First-principles data

Crystal & Symmetry & Case & Method & Remark & Result & experiment \\
\hline
monoclinic NbAl$_{7}$ & P2/m, No. 10 & - & DFT (r2SCAN) & - & electron-phonon resistivity at 300 K 16 μΩ·cm & - \\
trigonal Ge$_{2}$MgS$_{2}$Te & P3m1, No. 156 & - & HSEsol+SOC & - & average electron effective mass 0.27 mₑ & - \\
Pb3Sn2Se4Te & R3m & +4.5% shear strain between [0001] and [1-100] & PET-MAD-S 1.6 (machine-learned potential) & without LO-TO splitting & highest optical phonon frequency at Γ 167 cm-1 & - \\
hexagonal CsPbSb & P6$_{3}$mc, No. 186 & - & DFT-LDA & - & hole eff. mass (directional harmonic avg.) 0.248 mₑ; Hill-averaged shear modulus G$_{H}$ 13.39 GPa; Young's modulus E in the Hill approximation 34.02 GPa; elastic stiffness c11 40.69 GPa; elastic stiffness c12 18.43 GPa & - \\
orthorhombic Na$_{2}$SnGeTe$_{4}$ & Fmm2, No. 42 & - & DFT (PBEsol) & without LO-TO splitting & highest optical phonon frequency at Γ 218 cm-1 & - \\
tetragonal NaLi$_{2}$KI$_{4}$ & I$\bar{4}$2m, No. 121 & - & DFT (r2SCAN) & doubtful & hole eff. mass (directional harmonic avg.) 1.937 mₑ & - \\
trigonal RuCo$_{3}$Ni$_{2}$ & P3m1, No. 156 & - & DFT (PBEsol) & - & K$_{0}$ 248 GPa & - \\
Y2SnTe4 & C2/m & - & MACE-MPA-0 (machine-learned potential) & - & volume per atom 36 Å³ per atom & - \\
tetragonal Rb$_{2}$Li$_{2}$OBr$_{2}$ & I4/mmm, No. 139 & - & hybrid DFT (HSE06) & - & theoretical VBM–CBM gap 3.3 eV & - \\
tetragonal WAu$_{2}$Ag & P4/mmm, No. 123 & - & hybrid DFT (HSE06) & - & K$_{0}$ 164 GPa & - \\
SnSi3 & Cmcm & -3% biaxial strain in the (001) plane & GFN1-xTB (tight binding) & - & E$_{strain}$ 19.25 meV/atom; avg. in-plane stress (+ = tension) -4.264 GPa & - \\
rhombohedral ordered Ge$_{0.6}$Si$_{0.4}$ & R$\bar{3}$m, No. 166 & (0001) in-plane biaxial strain of +1.5% & OFR2 & - & theoretical VBM–CBM gap 0.5 eV & Ge0.6Si0.4 (alloy, amorphous): optical gap = 1.41 eV (film, hydrogenated alloy) \\
monoclinic Mg$_{3}$ZnSeTe$_{3}$ & Cm, No. 8 & - & hybrid DFT (HSE06) & - & enthalpy of formation -1.0 eV atom⁻¹ & - \\
rhombohedral Hf$_{3}$S$_{5}$Se & R3, No. 146 & - & r2SCAN+D3(BJ) & - & enthalpy of formation -1.8 eV atom⁻¹ & - \\
orthorhombic Ru$_{2}$CuAl$_{3}$ & Cmmm, No. 65 & at the lattice parameters of Ru$_{2}$AuAl$_{3}$ & DFT (r2SCAN) & - & lowest ω$_{opt}$(Γ) (< 0 if imaginary) 125.8 cm-1 & - \\
MgTaIrZn & F-43m & - & hybrid DFT (HSE06) & doubtful: it includes the strain energy of another functional's geometry & enthalpy of formation -0.4 eV atom⁻¹ & - \\
rhombohedral CsLi$_{2}$P & R$\bar{3}$m, No. 166 & - & PBEsol+D3(BJ) & - & K$_{0}$ 25 GPa & - \\
monoclinic La$_{10}$PN & P2/m, No. 10 & - & DFT (PBEsol) & - & K$_{0}$ 28 GPa & - \\
rhombohedral Ta$_{2}$PtCu$_{3}$ & R$\bar{3}$m, No. 166 & - & DFT (PBEsol) & - & lowest ω$_{opt}$(Γ) (< 0 if imaginary) 73.34 cm-1 & - \\
rhombohedral Mg$_{2}$CdZn$_{2}$S$_{5}$ & R3m, No. 160 & - & hybrid DFT (HSE06) & - & theoretical VBM–CBM gap 3.1 eV & - \\
trigonal TaMo$_{2}$S$_{5}$Se & P3m1, No. 156 & - & SevenNet-0 (machine-learned potential) & doubtful: it includes the strain energy of another functional's geometry & enthalpy of formation -0.9 eV atom⁻¹ & - \\
Na2Li2Cl3Br & P4/mmm & - & DFT (PBEsol) & - & transverse acoustic velocity v$_{T}$ in polycrystalline form 2.615 km s⁻¹; Debye temperature from elastic constants 316.3 K & - \\
triclinic Al$_{3}$Ga$_{5}$C$_{2}$O$_{8}$ & P1, No. 1 & - & DFT-LDA & doubtful: it includes the strain energy of another functional's geometry & excess enthalpy over a mechanical mixture of Cmc21 Al$_{4}$CO$_{4}$ and Cmc21 Ga$_{4}$CO$_{4}$ -1.613 meV/atom & - \\
InGaNSb & Pm & on the lattice of InGaNAs & DFT (r2SCAN) & - & density of states within about 0.2 eV of the Fermi energy 0.298 states/eV per atom & - \\